{"compound": "triclinic Sc2SiO4(CO3)", "space_group": "P-1", "method": "r2SCAN", "average net Bader charge per Sc atom [e]": 2.18, "average net Bader charge per Si atom [e]": 3.32, "average net Bader charge per C atom [e]": 2.41, "average net Bader charge per O atom [e]": -1.44}
{"compound": "monoclinic Sr5CaBi4", "space_group": "C2/m", "method": "r2SCAN+rVV10", "average net Bader charge per Sr atom [e]": 1.35, "average net Bader charge per Ca atom [e]": 1.37, "average net Bader charge per Bi atom [e]": -2.03}
{"compound": "orthorhombic V6MoCr5", "space_group": "Cmmm", "method": "r2SCAN", "average net Bader charge per V atom [e]": 0.49, "average net Bader charge per Mo atom [e]": -0.95, "average net Bader charge per Cr atom [e]": -0.39}
{"compound": "CrAu3", "space_group": "Pmmn", "method": "r2SCAN", "average net Bader charge per Cr atom [e]": 1.04, "average net Bader charge per Au atom [e]": -0.35}
{"compound": "SrErCuTe3", "space_group": "Cmcm", "method": "r2SCAN+rVV10", "average net Bader charge per Sr atom [e]": 1.49, "average net Bader charge per Er atom [e]": 1.78, "average net Bader charge per Cu atom [e]": 0.14, "average net Bader charge per Te atom [e]": -1.14}
{"compound": "orthorhombic Y2Cu3Si", "space_group": "Pmm2", "method": "r2SCAN", "average net Bader charge per Y atom [e]": 1.72, "average net Bader charge per Cu atom [e]": -0.83, "average net Bader charge per Si atom [e]": -0.95}
{"compound": "tetragonal LaBiOTe2", "space_group": "P4/nmm", "method": "r2SCAN+rVV10", "average net Bader charge per La atom [e]": 2.03, "average net Bader charge per Bi atom [e]": 0.78, "average net Bader charge per O atom [e]": -1.36, "average net Bader charge per Te atom [e]": -0.72}
{"compound": "La3Al2Si4", "space_group": "C2/m", "method": "r2SCAN", "average net Bader charge per La atom [e]": 1.35, "average net Bader charge per Al atom [e]": 1.08, "average net Bader charge per Si atom [e]": -1.55}
{"compound": "monoclinic MnV2Te6", "space_group": "C2/m", "method": "r2SCAN+rVV10", "average net Bader charge per Mn atom [e]": 0.82, "average net Bader charge per V atom [e]": 1.13, "average net Bader charge per Te atom [e]": -0.51}
{"compound": "Sr3CaIr2O9", "space_group": "P21/c", "method": "r2SCAN", "average net Bader charge per Sr atom [e]": 1.63, "average net Bader charge per Ca atom [e]": 1.55, "average net Bader charge per Ir atom [e]": 2.02, "average net Bader charge per O atom [e]": -1.16}
{"compound": "TlRu(PO4)2", "space_group": "R-3", "method": "r2SCAN", "average net Bader charge per Tl atom [e]": 0.88, "average net Bader charge per Ru atom [e]": 2.29, "average net Bader charge per P atom [e]": 3.86, "average net Bader charge per O atom [e]": -1.36}
{"compound": "cubic Ba2PdAg", "space_group": "Fm-3m", "method": "r2SCAN", "average net Bader charge per Ba atom [e]": 1.15, "average net Bader charge per Pd atom [e]": -1.35, "average net Bader charge per Ag atom [e]": -0.95}
{"compound": "orthorhombic CuMg30VO32", "space_group": "Pmmm", "method": "r2SCAN+U", "average net Bader charge per Cu atom [e]": 0.67, "average net Bader charge per Mg atom [e]": 1.74, "average net Bader charge per V atom [e]": 1.87, "average net Bader charge per O atom [e]": -1.71}
{"compound": "monoclinic C2H5N4Cl", "space_group": "P21", "method": "r2SCAN+rVV10", "average net Bader charge per C atom [e]": 0.45, "average net Bader charge per H atom [e]": 0.37, "average net Bader charge per N atom [e]": -0.50, "average net Bader charge per Cl atom [e]": -0.76}
{"compound": "monoclinic Ba2LaRhO6", "space_group": "C2/m", "method": "r2SCAN", "average net Bader charge per Ba atom [e]": 1.58, "average net Bader charge per La atom [e]": 2.05, "average net Bader charge per Rh atom [e]": 1.85, "average net Bader charge per O atom [e]": -1.18}
{"compound": "monoclinic BaAlBO4", "space_group": "Cm", "method": "r2SCAN", "average net Bader charge per Ba atom [e]": 1.64, "average net Bader charge per Al atom [e]": 2.58, "average net Bader charge per B atom [e]": 2.44, "average net Bader charge per O atom [e]": -1.66}
{"compound": "hexagonal Ga4Al3", "space_group": "P63/m", "method": "r2SCAN", "average net Bader charge per Ga atom [e]": -0.39, "average net Bader charge per Al atom [e]": 0.52}
{"compound": "La2Pt6SiB", "space_group": "I4mm", "method": "r2SCAN", "average net Bader charge per La atom [e]": 1.72, "average net Bader charge per Pt atom [e]": -0.90, "average net Bader charge per Si atom [e]": 1.68, "average net Bader charge per B atom [e]": 0.29}
{"compound": "Rb2AuInI6", "space_group": "P1", "method": "r2SCAN+rVV10", "average net Bader charge per Rb atom [e]": 0.84, "average net Bader charge per Au atom [e]": -0.09, "average net Bader charge per In atom [e]": 1.13, "average net Bader charge per I atom [e]": -0.46}
{"compound": "tetragonal Mg4Pt15Zn", "space_group": "P4/mmm", "method": "r2SCAN", "average net Bader charge per Mg atom [e]": 1.66, "average net Bader charge per Pt atom [e]": -0.50, "average net Bader charge per Zn atom [e]": 0.80}
{"compound": "MgMnAsO6", "space_group": "P-31c", "method": "r2SCAN+U", "average net Bader charge per Mg atom [e]": 1.78, "average net Bader charge per Mn atom [e]": 2.04, "average net Bader charge per As atom [e]": 2.91, "average net Bader charge per O atom [e]": -1.12}
{"compound": "tetragonal Sr8Fe8O23", "space_group": "I4/mmm", "method": "r2SCAN+U", "average net Bader charge per Sr atom [e]": 1.63, "average net Bader charge per Fe atom [e]": 1.93, "average net Bader charge per O atom [e]": -1.24}
{"compound": "monoclinic C8H10N8O4Zn2", "space_group": "C2/c", "method": "r2SCAN+rVV10", "average net Bader charge per Zn atom [e]": 1.29, "average net Bader charge per C atom [e]": 1.11, "average net Bader charge per O atom [e]": -1.27, "average net Bader charge per N atom [e]": -1.11, "average net Bader charge per H atom [e]": 0.25}
{"compound": "monoclinic Au2BiP2", "space_group": "C2/m", "method": "r2SCAN", "average net Bader charge per Au atom [e]": -0.13, "average net Bader charge per Bi atom [e]": 0.56, "average net Bader charge per P atom [e]": -0.15}